DFT results

At the LAK level, a Cl_{P} center (site 3 of 4) in black ZnP2 (1 in every 16 substituted) (remark: doubtful: it includes the strain energy of another functional's geometry) shows a substitution energy E_sub of 0.54 eV. According to GW (G0W0 from r2SCAN), a Ru_{Sn} center in tetragonal rutile SnO2 (1 in every 8 substituted) has a computed widest DOS gap near the Fermi level E_F of 2.002 eV and a computed energy of the lowest unoccupied state relative to the highest occupied state of 2.002 eV. When undoped SnO2 (rutile, P42/mnm) is measured, the band gap is 3.5 eV.